Calculated properties

With DLPNO-CCSD(T)/CBS//B3LYP-D4 plus ωB97M-V/SMD solvation, we obtain for HF attack on a Si(OSiH3)(OH)F-OSiH3 cluster representing SiO2 with Si–O bond rupture in aqueous medium (3 further explicit waters, etchant at 1 mol/L, an alternative to the lowest path found, associative path) (remark: this method missed its lab check) a Gibbs energy barrier at 25 °C (largest rise from the reactants or any minimum reached first) of 57.7 kJ/mol.
With transition-state theory on optB88-vdW//r2SCAN+rVV10, we obtain for the reaction SiMe2(C2H4CF3)(NMe2) → C7H15F3NSi* + H* (by C-H scission; SiMe2(C2H4CF3)(NMe2) = (dimethylamino)dimethyl(3,3,3-trifluoropropyl)silane) on bare copper(111) (0.88 nm² cell, gas at 10 Pa) (remark: r2SCAN+rVV10 missed its lab check on sticking probabilities; crowded by its periodic images) a Arrhenius activation energy of the reaction from the adsorbed state (250 °C) of 0.84 eV, a log10 of the rate constant of the reaction from the adsorbed state in s⁻¹ (250 °C) of 5.3, a log10 of the reverse rate constant in s⁻¹ (250 °C) of 11.3 and a log10 of the reaction probability per collision (250 °C) of -4.8.